## CsTl2SrCl5 [Immm]
r2SCAN+rVV10 shifted to the HSE06 gap results
onset of direct absorption at 1 per μm: 5.12 eV
theoretical onset above band gap: 0.03 eV
onset of direct absorption at 10 per μm: 5.35 eV
direct absorption at 589 nm: 0.00 per μm
efficiency of an ideal solar cell 0.5 μm thick by direct absorption: 0.0 %

## La-Zr-Cu compound LaZr2Cu [P4mm]
DFT-r2SCAN results
absorption of a small sphere in water (400 to 700 nm): 16 μm²/μm³
absorption of a small sphere in water (700 to 1350 nm): 3.6 μm²/μm³

## Zr-Nb-Mn compound ZrNb2Mn3 [P4/mmm]
r2SCAN + spin-orbit coupling results
magnetic anisotropy constant: 0.48 MJ/m³
magnetic anisotropy energy: 0.10 meV per magnetic atom
magnetic anisotropy field: 2.1 T
magnetic hardness parameter: 1.35
bound on the energy product: 66 kJ/m³
spin magnetisation: 0.58 T

## MgFeV(P2O7)2 [P1]
r2SCAN+U results
shear modulus: 44.6 GPa
Young's modulus: 111 GPa
Poisson ratio: 0.24
density: 3.06 g/cm³
hydrostatic bulk modulus: 65.6 GPa
universal anisotropy index: 0.71